Computed values

At the r²SCAN+U level, Sr2Mn(OH)6 [P21/c] shows a K0 of 55 GPa.
At the r²SCAN level, Ti4Ir2Zn3 [C2/m] shows a plasma frequency ωp of 2.75 eV, a √⟨v_F²⟩ of 2.50 ×10⁵ m/s, a ρ0 × λ of 18.1 ×10⁻¹⁶ Ω m², a smallest principal plasma frequency of 2.26 eV, a highest plasma frequency ωp in any direction of 2.98 eV and an electrical resistivity times electron mean free path (ρ·λ) for transport along the best axis of 16.2 ×10⁻¹⁶ Ω m².
According to r²SCAN, Sr5Cu [Cm] has a Cu magnetic moment of 0.04 Bohr magnetons.
According to r²SCAN+U, Ba2Cr2Ti4O13 [C2/m] has a Ti–O nearest-neighbor distance of 1.78 angstrom, a Cr–O nearest-neighbor distance of 1.94 angstrom and a Ba–O nearest-neighbor distance of 2.69 angstrom.
At the r²SCAN level, Sr2Pt4Ga3Sb [P-4m2] shows a Sb NQCC (absolute value) of 155 MHz and a highest Sb NQR frequency of 46.6 MHz.
At the r²SCAN level, K2Am2Ti3O10 [Fmm2] shows a 300 K effective density of valence-band states NV of 2.2e+20 per cm³, a spacing between the uppermost valence band and the next one of like spin of 0.00 eV and a separation of the valence-band edges of the two spin channels of 1.47 eV.
According to HSE, C13H9FN4O4 [P-1] has a calculated band gap of 2.40 eV.
At the r²SCAN level, Zr3TaC4 [Pm-3m] (remark: metallic, and in good metals electrons carry most of the heat) shows an electronic thermal conductivity from the Wiedemann–Franz law at room temperature of 36 W/mK, a K/μ of 1.31, a compressional wave velocity of 7.88 km s⁻¹, a transverse acoustic velocity of 4.85 km s⁻¹, a Debye sound velocity vD of 5.35 km s⁻¹, a ΘD of 687 K and an amorphous limit of the lattice thermal conductivity of 1.8 W/mK.
At the r²SCAN level, Ca2ScHfO6 [P21/c] shows a Vzz(Ca) of -2.19 ×10²¹ V/m², an electric field gradient asymmetry η at the calcium nucleus of 0.99, a Ca NQCC (absolute value) of 2.17 MHz, a highest Ca NQR frequency of 0.415 MHz, a Vzz(Sc) of -0.99 ×10²¹ V/m² and an electric field gradient asymmetry η at the scandium nucleus of 0.91.
According to r²SCAN+rVV10, (NO2)TaF6 [Cmmm] has a binding energy per atom relative to free atoms (SOC included) of 4.75 eV atom⁻¹.
According to r²SCAN+rVV10, SrAu2Te2 [P-3m1] has a ⟨q_Bader⟩(Sr) of 1.48 e, a ⟨q_Bader⟩(Au) of -0.47 e and a ⟨q_Bader⟩(Te) of -0.28 e.
At the r²SCAN level, Ag2ZnZr2F14 [C2/m] shows a Vzz(Zr) of 2.22 ×10²¹ V/m², an electric field gradient asymmetry η at the zirconium nucleus of 0.94, a Zr NQCC (absolute value) of 9.43 MHz and a highest Zr NQR frequency of 2.52 MHz.
According to r²SCAN, SrZn2Al2 [I4/mmm] has a formation energy of -0.26 eV atom⁻¹.
At the r²SCAN level, Hg2WO4 [C2/c] shows a calculated smallest direct gap including spin–orbit coupling (SOC) of 2.30 eV.
At the r²SCAN shifted to the HSE06 gap with spin–orbit coupling level, CaBi2TiO6 [R3] shows an ordinary refractive index at 589 nm of 2.55 and a refractive index nc at 589 nm of 2.39.
According to r²SCAN+rVV10, KNaTiS3 [Cmcm] has a Na NQCC (absolute value) of 0.845 MHz, a highest Na NQR frequency of 0.473 MHz, a Vzz(Ti) of 1.01 ×10²¹ V/m², an electric field gradient asymmetry η at the titanium nucleus of 0.71, a Ti NQCC (absolute value) of 6.05 MHz and a highest Ti NQR frequency of 1.23 MHz.